At the r2SCAN level, ScGa2Al6 (C2/m) shows a resistivity–mean free path product along the worst axis of 12.0 ×10⁻¹⁶ Ω m². At the r2SCAN level, Ag5SF4 (I4/m) shows a resistivity–mean free path product along the worst axis of 73.8 ×10⁻¹⁶ Ω m². At the r2SCAN level, UIrB3 (P63/mmc) shows a resistivity–mean free path product along the worst axis of 18.9 ×10⁻¹⁶ Ω m² and a charge-current spin polarization P_j of -2 %. At the r2SCAN level, YCu4 (I4/mmm) shows a resistivity–mean free path product along the worst axis of 14.9 ×10⁻¹⁶ Ω m².